First-principles data

Formula, Space group, System, Functional, Remark, Result
BaMgGe, P4/nmm, "neutral Ge vacancy, Ge-rich", r2SCAN, -, defect formation enthalpy ΔH_f 2.8 eV
scheelite LuNbO4, I41/a, substitutional N impurity at the O site, r²SCAN with HSE06 band edges, further charges may be stable, "zero-phonon line for electron capture in charge state 0 3.51 eV; d_FC (electron capture, initial charge state 0) 1.19 eV; average phonon energy for electron capture in charge state 0 59 meV; S (Huang–Rhys, lower bound) for e⁻ capture at q = 0 20.3; classical electron capture barrier for charge state 0 1.14 eV; luminescence band maximum for radiative capture of an electron by the defect with charge 0 2.33 eV"